formula & symmetry & case & method & remark & result \\
\hline
Ca4N2HCl & R-3m & - & evGW0@r²SCAN & - & computed Eg 3.6 eV \\
TiNi3SiGe & P-6m2 & - & PET-OMat-S (machine-learned potential) & - & formation energy per atom -0.3 eV/atom \\
Co5Ge3 & Cmmm & - & PBEsol & - & formation energy per atom -0.2 eV/atom \\
NaPb4Ta3O12 & Im-3m & - & HSE06 & - & mean atomic volume 14 Å³/atom \\
NaBaPbNbO6 & F-43m & - & HSE06 & - & mass density 6.667 g/cc; average nearest-neighbour interatomic distance 2.173 Å; cell length a 8.215 Å; mean distance d_avg of the 12 nearest atoms from the Ba site 2.906 Å \\
ordered W0.5Mo0.5O3 & R3m & biaxial ε∥ = -0.5%, (0001) plane & r²SCAN & - & electron band mass 0.81 m0 \\
V2MoSe6 & P-6m2 & - & rev-vdW-DF2 & - & mean atomic volume 21 Å³/atom \\
Cu3AsS2Se2 & Fmm2 & (100) biaxial strain, ε∥ = +2.4%, ε⊥ = 0 & r²SCAN & - & average nearest-neighbour interatomic distance 2.341 Å; shortest Se–neighbor distance in the first coordination shell 2.435 Å; d_max from Se to its first coordination shell 2.465 Å \\
WV3O8 & P2/m & shear strain of +3.6% between the [010] and [001] directions & PET-OMat-S (machine-learned potential) & doubtful: it relaxed to a cell whose proportions differ from the given one's by over 8% & total energy per atom referenced to zero strain 4.484 meV atom⁻¹; shearing stress (τ) 3.668 GPa \\
Sn4S5Te3 & P3m1 & - & rev-vdW-DF2 & - & N(E) within ~0.4 eV of EF 0.361 states/eV per atom \\
Hf3TiCr2Si4 & Amm2 & under uniaxial strain of +1% in the [100] direction & HSE06 & - & N(E) within ~0.2 eV of EF 0.310 states/eV per atom; total energy per atom referenced to zero strain 1.008 meV atom⁻¹; σ_uniaxial (tensile > 0) 1.986 GPa \\
Pb2MgHgS4 & Pmm2 & - & TASK & doubtful: the gap is so narrow that the bands may be inverted & hole conductivity effective mass (directional harmonic mean) 0.349 m0 \\
Au5CoNi2 & I4/mmm & - & PET-OMat-S (machine-learned potential) & - & mean atomic volume 15 Å³/atom \\
CdB2O4 & I4/m & - & PBEsol & - & min. optical phonon freq. at Γ (imag. as negative) 52.03 cm⁻¹ \\
Rh4Cu2In2BC & I4/mmm & shear strain of +4.5% between the [110] and [001] directions & mBEEF & - & N(E) within ~0.2 eV of EF 0.298 states/eV per atom \\
rutile VO2 & P42/mnm & -1.2% uniaxial strain along [110] & vdW-DF-cx & - & N(E) within ~0.2 eV of EF 0.504 states/eV per atom; electron spin polarization in an energy window around EF 95.12 %; largest local spin magnetic moment μ_spin 1.021 μB \\